First-principles data

aqueous equilibrium [B(OH)4]⁻ + H3PO4 ⇌ [B(HPO4)(OH)2]⁻ + 2 H2O, ligand, in any protonation state: phosphate by PBE0-D3(BJ)/SMD//B3LYP-D4 with 12 explicit outer waters (remark: not checked against measurements, and ωB97M-V/SMD's mean absolute error on binding constants is 1.8 log units) -> log_10 K (25 °C) 5.6
R3m InGaZnO4 with 25% of the Zn atoms replaced by Y (3.1×10²¹ cm⁻³), crystal with Ga and Zn in separate layers, periodic array of neutral dopants, at the undoped r2SCAN lattice, no spin-orbit coupling by LAK on r2SCAN geometries (remark: not checked against measurements) -> E_F − E_C (rigid-band approximation, undoped host at the same electron concentration) 1.952 eV, N(E_F) of the undoped host with rigid bands filled to the same electron concentration 3.4e+21 per eV per cm³
Ir–Pt pair (neutral atoms, isolated), lowest electronic state found, relative to the separate atoms by scalar-relativistic PBE0 (remark: not checked against measurements; lacks spin-orbit coupling, which matters here) -> pair interaction energy at an interatomic distance of 1.1 Å 193.6 eV, pair interaction energy at an interatomic distance of 1.2 Å 118.9 eV, pair interaction energy at an interatomic distance of 1.3 Å 73.06 eV, pair interaction energy at an interatomic distance of 1.4 Å 44.46 eV, pair interaction energy at an interatomic distance of 1.5 Å 26.23 eV, pair interaction energy at an interatomic distance of 1.6 Å 14.58 eV
an antiparallel bilayer of PtSe2 sliding from AbC AcB to AbC BaC stacking, at -4% biaxial strain, sites lettered from the bottom, anions in capitals by rev-vdW-DF2 (remark: not checked against measurements) -> a (fixed at the monolayer value for the given strain) 3.564 angstrom, change in the electrostatic potential step (top vacuum minus bottom vacuum) -146.9 mV, switchable P_2D (half the absolute change in vertical dipole per area) 0.651 pC/m, 2D elastic stiffness constant C11 of the monolayer 76.1 N/m, 2D elastic stiffness constant C12 of the monolayer 26.0 N/m
β-Ga2O3(001) slab in vacuum (6 cation layers, bulk space group C2/m), indexed on a 12.2 × 3.0 × 5.8 Å cell, 2×1 cell, with 2 HF taken up on each face per 37 Å² cell by LDA on r2SCAN+rVV10 geometries (remark: not checked against measurements) -> surface formation energy (mean of both faces, relative to the crystal and free HF at 0 K) -0.58 J m⁻², energy relative to the bulk β (C2/m) phase and free HF at 0 K -112.5 meV per cation, mean HF uptake energy per molecule, relative to the adsorbate-free film (negative if downhill) -2.648 eV
gas-phase dissociative electron attachment e⁻ + TeCl(NHMe) → Te(NHMe)⁻ + Cl by ωB97M-V//ωB97X-D3(BJ) (remark: not checked against measurements) -> thermochemical threshold E_th(0 K) 1.21 eV
elementary step TaI4* + * → TaI3* + I* on Al3Ta(110) with Al termination by harmonic transition-state theory on RPBE//rev-vdW-DF2 -> log10(k_f/s⁻¹) at 200 °C 11.4, log10(k_f/s⁻¹) at 300 °C 11.6, log10(k_f/s⁻¹) at 400 °C 11.7, log10 k_b (s⁻¹ per site, unit coverages) at 300 °C 5.8
amorphous In-Ga-Zn oxide (In:Ga:Zn = 4:2:3), Ga atom (bonded to 5 O at 1.86 to 2.14 Å), defect-free, quenched sample 2 by r2SCAN with semicore states (remark: such values missed their lab check; a learned potential made the glass) -> ⁷¹Ga quadrupolar coupling constant C_Q 32.4 MHz
HCl adsorbed on Al-terminated θ-CuAl2(001) by detailed balance with unit sticking on rev-vdW-DF2 (remark: this method missed its lab check on binding energies; some starts fell apart, so it may be short-lived) -> log10(k_des/s⁻¹) at 200 °C 11.9, log10(k_des/s⁻¹) at 300 °C 12.2, log10(k_des/s⁻¹) at 400 °C 12.4
alpha-Al2O3, Ce dopant on an Al site (Ce_{Al}), charge +1 by PBEsol (partly with r2SCAN force constants) + T-matrix (remark: not checked against measurements; the defect's scattering is probably a little low; a weak resonance can come from the cell's size) -> frequency of resonant phonon scattering 2.8 THz
ZrO2:Si (Pca2₁, Si on 3.12% of cation sites), stress-free, one quasi-random Zr31SiO64 cell, single domain, axis 1 the long one and 3 along the polarization as counted from fluorite by LDA (remark: not checked against measurements) -> elastic stiffness C11 367 GPa, elastic stiffness C22 380 GPa, elastic stiffness C33 375 GPa, elastic stiffness C23 134 GPa, elastic stiffness C13 122 GPa, elastic stiffness C12 147 GPa
HfO2 (polar orthorhombic Pca2₁) doped with Ca on 3.12% of the cation sublattice and charge-balanced by vacancies on 1.56% of O sites, (001) film at +1% biaxial strain, one quasi-random Hf31CaO63 cell, single domain, axis 1 the long one and 3 along the polarization as counted from fluorite by r2SCAN+rVV10 (remark: not checked against measurements) -> elastic stiffness C44 91 GPa, elastic stiffness C55 83 GPa, elastic stiffness C66 119 GPa
6-fold site of α-AlF3(01-12), reaction Al* + 3 F* + 2 Hdmae(g) → Al vacancy + AlF(dmae)2(g) + 2 HF(g) (dmae = 2-dimethylaminoethoxide) at a top Al atom (originally bonded to 6 F), 1.92 nm² cell by HSE06-D3(BJ)//r2SCAN+rVV10 (remark: r2SCAN+rVV10 missed its lab check on which materials etch) -> total reaction energy per atom removed 4.31 eV
fourth transition state in the aqueous cleavage of the B-O bond of B(OH)2-OSi(OH)3 (a cluster model of borosilicate glass) by HF with acetic acid, 3 further explicit waters, etchant at 1 mol/L, its parts already together, associative path; at this point: B-O breaks by B3LYP-D4/C-PCM -> B–O distance to the leaving group 1.965 angstrom, absolute value of the imaginary frequency 208 cm⁻¹
the reaction cyclo[CCHCHCHCHCH]* → cyclo[CCCHCHCHCH]* + H* on Rh(211) by RPBE//rev-vdW-DF2 -> activation barrier relative to the adsorbed reactant 0.79 eV
the aqueous cleavage of the Si-H bond of Si(SiH3)(NH2)(OH)-H (a cluster model of silicon with nitrogen) by water, 3 further explicit waters, in pure water, associative path by r2SCAN-D4/SMD//B3LYP-D4 (remark: this method missed its lab check; the change with temperature is unreliable; probably overstates the barrier, as another protonated group would leave first) -> common logarithm of the transition-state theory (TST) rate per bond per second in pure water at 80 °C 3.2, common logarithm of the transition-state theory (TST) rate per bond per second in pure water at 160 °C 3.8
alpha-quartz SiO2 in P3_221, No. 154, H dopant on an O site (H_{O}) by HSE06 -> minimum H–Si interatomic distance in charge state +1 1.63 angstrom, distance of the H atom from the lattice site, charge +1 0.17 angstrom, minimum H–Si interatomic distance in charge state 0 1.51 angstrom, distance of the H atom from the lattice site, charge 0 0.26 angstrom, minimum H–Si interatomic distance in charge state -1 1.52 angstrom, distance of the H atom from the lattice site, charge -1 1.45 angstrom
gas-phase reaction AlCl2(NHMe) → AlHCl2 + HN=CH2 by ωB97M(2)//PBE0-D3(BJ) (remark: not checked against measurements) -> enthalpy of reaction at 298 K 197.8 kJ/mol
gas-phase ion-pair formation e⁻ + Zr(NMe2) → Zr⁺ + NMe2⁻ + e⁻ by PBE0-D3(BJ)//ωB97X-D3(BJ) (remark: not checked against measurements; a ground state's spin is unsure; an atom's spin-orbit lowering may be too small) -> thermochemical threshold E_th(0 K) 9.43 eV
the Σ3 (55-1)/(117)[1-10] asymmetric tilt grain boundary in fcc Ir by PBEsol + spin-orbit coupling + Landauer transport (remark: the same calculation in r2SCAN missed its lab check; may not be converged) -> RA product 0.465 fΩ m², average probability that an electron coming from the (55-1) grain is reflected 46.9 %, average probability that an electron coming from the (117) grain is reflected 47.5 %, area-normalized Landauer conductance 1.015 ×10¹⁵ S/m²
aqueous conversion of [Si(C2H4NO2)(OH)5]²⁻ (octahedral, singlet, ligand bound by 1 amine N) to [SiO2(C2H4NO2)(OH)]²⁻ (tetrahedral, singlet, ligand bound by 1 amine N), balanced by liquid water; ligand, in any protonation state: glycinate by ωB97M-V/SMD//B3LYP-D4 with no outer waters (remark: not checked against measurements) -> Gibbs energy change under standard-state conditions at 25 °C 9.6 kJ/mol
gaseous TeH(OSiMe3), name: hydrido(trimethylsiloxo)tellurium by ωB97M-V without VV10//ωB97X-D3(BJ) (remark: not checked against measurements) -> rotationally averaged electronic polarisability in the static limit 15.7 Å³
gas-phase metathesis [Pt(acac)2] + Zn(C2H5)2 → [Pt(C2H5)(acac)] + Zn(C2H5)(acac), acac: acetylacetonate by ωB97X-D3(BJ) (remark: a species has a lower, rearranged form) -> length of the new platinum–carbon bond in the first reaction product 2.01 angstrom, Mayer bond order between the newly bonded Pt and C atoms in the first product 0.95, net atomic charge of Pt in the first product by Hirshfeld partitioning 0.25 e
wurtzite GaN (0001) slab model (space group P63mc, 6 cation layers, no substrate), 2×2 cell, with 3 × (NH2⁻ added on the positive face and H⁺ added on the negative face) per 35 Å² cell by LDA on r2SCAN+rVV10 geometries (remark: not checked against measurements) -> surface formation energy (mean of both faces, relative to the crystal and free NH3 at 0 K) 0.31 J m⁻², energy relative to bulk wurtzite (P63mc) and isolated NH3 at 0 K 56.6 meV per cation, NH3 uptake energy of the bare film, normalised to the number of charge pairs placed on its faces (negative if favourable) -4.259 eV
amorphous TiO2 surface with an OH density of 4.1 nm⁻², bis(dimethylamino)dimethylsilane adsorbed, 1.46 nm² cell by ωB97M-V//r2SCAN+rVV10 (remark: not checked against measurements; one patch of a glass that a learned potential made) -> molecular adsorption energy (negative if bound) -1.38 eV
Ir3ScB4 in P6_3/m, No. 176, r2SCAN structure by HSE06 + Boltzmann transport with a constant mean free path (remark: the same calculation in r2SCAN missed its lab check) -> ordinary Hall coefficient R_0 at 295 K in a weak field parallel to a (negative for electron-like carriers) 38.3 ×10⁻¹⁰ m³/C, low-field ordinary Hall coefficient R_H at 295 K for B ∥ c 18.1 ×10⁻¹⁰ m³/C, low-field ordinary Hall constant at 295 K, averaged over field directions (positive if hole-like) 31.6 ×10⁻¹⁰ m³/C
amorphous In-Ga-O with In:Ga = 2:1, In atom (with a share of the trapped electrons; neighbours O at 2.16, 2.16, 2.22 and 2.24 Å; nearest metal Ga at 2.92 Å; 2.13 Å from the defect) at an O vacancy (charge 0; the missing O was bonded to 1 In and 2 Ga; nearest metals Ga at 2.0 Å, In at 2.1 Å, Ga at 2.3 Å, In at 2.4 Å and In at 3.2 Å) by r2SCAN (remark: such values missed their lab check, which had only other elements; a learned potential made the glass) -> nuclear quadrupole interaction constant C_Q(¹¹⁵In) -64 MHz, asymmetry η_Q of the quadrupole coupling tensor 0.87
gas-phase ligand exchange Ru(C2H5)Cp(CO)2 + SiH2Cl2 → RuHCp(CO)2 + SiHCl2CH2CH3 by transition-state theory with Eckart tunneling on PW6B95-D3(BJ)//ωB97X-D3(BJ) (remark: not checked against measurements; part of the path wasn't followed, so the barrier may be higher) -> log₁₀ of the rate coefficient in cm³ molecule⁻¹ s⁻¹ at 100 °C in the high-pressure limit -39.2, log₁₀ of the rate coefficient in cm³ molecule⁻¹ s⁻¹ at 200 °C in the high-pressure limit -34.3, log₁₀ of the rate coefficient in cm³ molecule⁻¹ s⁻¹ at 300 °C in the high-pressure limit -31.0, log₁₀ of the rate coefficient in cm³ molecule⁻¹ s⁻¹ at 400 °C in the high-pressure limit -28.7
dissociative attachment process e + GeF(NH2)3 → F + Ge(NH2)3⁻ in the gas phase by CCSD(T)//ωB97X-D3(BJ) (remark: not checked against measurements) -> thermochemical threshold E_th(0 K) 4.15 eV
gas-phase dissociative electron attachment e⁻ + SiH3(iPr-amd) → SiH2(iPr-amd) + H⁻, iPr-amd: N,N'-diisopropylacetamidinato by r2SCAN-D4//ωB97X-D3(BJ) (remark: not checked against measurements) -> thermochemical threshold E_th(0 K) 2.88 eV
cubic InP in F-43m, No. 216, interstitial Na atom (Na_{i}), with the pure elements as reservoirs by HSE06 (remark: a lower state may be missing; not checked against measurements) -> energy of defect formation with the Fermi level at the gap centre 0.13 eV, most stable charge state with the Fermi level at midgap 1 e, formation energy in the +1 charge state with the Fermi level at the valence band maximum -0.58 eV
bixbyite In2O3 in Ia-3, Sn on In's site, charge +1, on the In site with 6 O at 2.18 Å, atom: O with 1 Sn at 2.09 Å and 3 In at 2.17 to 2.27 Å, 2.1 Å from the defect by PBEsol ΔSCF on r2SCAN geometries (remark: such values missed their lab check) -> O 1s binding energy shift with respect to the pristine bulk 0.64 eV